| Compound | Case | Functional | Remark | Stacking energy ΔE_stack relative to the AbC AcB registry [meV per unit cell] | d_int (distance between the layers' facing atomic planes) [Å] | Potential step ΔV (upper minus lower vacuum) [mV] |
|---|---|---|---|---|---|---|
| bilayer of ZrSSe (S-Zr-Se from the bottom) with its upper layer shifted 7/12 of the cell's long diagonal from AbC CbA stacking | sites lettered from the bottom, anions in capitals, AbC AcB is at 1/3 | r²SCAN+rVV10 | not checked against measurements | 4.97 | 3.167 | -157.1 |